(10$\bar{1}$0) α-quartz SiO$_{2}$ bearing 7.6 vicinal OH groups per nm², etch step (*O)2SiF2 + HF(g) → (*O)SiF3 + *OH (HF breaking the Si-O back bond; once the site has reacted with 1 HF), simulation cell of 1.31 nm²
functional: r2SCAN+rVV10
vacuum-aligned HOMO level of the starting slab: -8.29 eV
lowest unoccupied level of the slab relative to the vacuum level before reaction: -2.08 eV
μ$_{⊥}$(TS) − μ$_{⊥}$(initial surface) per cell, positive toward the vacuum: -0.24 e Å

F/NH-terminated β-Si$_{3}$N$_{4}$(0001) (6.0 F/nm², 6.0 NH/nm²), etch step (*N)2SiF2 + HF(g) + H2O(g) → (*N)SiF3 + *NH + H2O(g) (HF breaking the Si-N back bond, with H2O as the proton's relay; once the site has reacted with 1 HF; the site also has a dative bond to *NH2), simulation cell of 1.50 nm²
functional: r2SCAN+rVV10
remark: one edge is a state of the slab's back
vacuum-aligned HOMO level of the starting slab: -6.47 eV
lowest unoccupied level of the slab relative to the vacuum level before reaction: -1.86 eV